A two-dimensional structure of In4Se3S (space group P2/m) (number of layers: 2) was studied in HSE12s, where its E_vac − E_CBM equals 4.3 eV.
Within HISS+SOC, Ca2LaSbO6 (001) (space group P2_1/c) (thickness t = 4.1 Å) (remark: doubtful: it includes the strain energy of another functional's geometry) is found to have a surface formation energy of 1.6 J m-2.
Al5Sb3Se3 (space group Pmm2) was studied in r2SCAN meta-GGA, where its computed maximum bandgap in the neighbourhood of the Fermi energy equals 1.159 eV and its computed HOMO-LUMO gap equals 1.159 eV.
Within HSE06 hybrid DFT, Pd5CuGa6 (space group C2/m) is found to have a density of electronic states g(E) within roughly 0.4 eV on either side of the Fermi level of 0.250 states/eV per atom.
Within r2SCAN meta-GGA, Re on the Ge site in phenacite-type Ge3N4 (1/18 substitution) is found to have a total spin moment ms of the cell of 1 Bohr magnetons.
A neutral Pd vacancy defect (next to 6 Cu and 6 Pd) in Pd5Cu4 (space group I4/mmm) (supercell of 27 atoms) was studied in HSE06 hybrid DFT, where its density of electronic states g(E) within roughly 0.4 eV on either side of the Fermi level equals 0.410 states/eV per atom.
K2NaAlP2 (space group Ibam) was studied in r2SCAN meta-GGA, where its lattice parameter along the a axis equals 6.604 angstrom, its b equals 14.57 angstrom and its lattice parameter c equals 6.277 angstrom.
RhGa4 (001) (space group P-42_1c) (thickness t = 9.7 Å) was studied in DFT (PBEsol), where its surface formation energy equals 1.2 J m-2.
Within HSE03, HfCrN (space group P4/nmm) is found to have a computed band gap Eg of 0.0 eV.
YbNi2B2C (space group I4/mmm) was studied in DFT (PBEsol), where its density of electronic states g(E) within roughly 0.4 eV on either side of the Fermi level equals 1.698 states/eV per atom.
Within r2SCAN meta-GGA, Sc2HfZn6 (10-10) (space group P6/mmm) (thickness t = 6.4 Å) is found to have a density of electronic states g(E) within roughly 0.2 eV on either side of the Fermi level of 0.982 states/eV per atom.
ScNiAlN (space group P4/nmm) was studied in DFT (PBEsol), where its bulk elastic modulus equals 153 GPa.
Sn4Si9C (space group Cm) was studied in DFT (PBEsol), where its formation energy per atom equals 0.2 eV atom⁻¹.
Within r2SCAN-L, CaFePN (space group P4/nmm) is found to have a mean atomic volume of 13 Å³ per atom.
Within DFT (PBEsol), Ag2Cu7 (space group I4/mmm) is found to have a mean atomic volume of 13 Å³ per atom.
Au2AgAl (110) (space group P4/mmm) (thickness t = 6.6 Å) was studied in HSE06 hybrid DFT (remark: doubtful), where its density of electronic states g(E) within roughly 0.2 eV on either side of the Fermi level equals 0.235 states/eV per atom.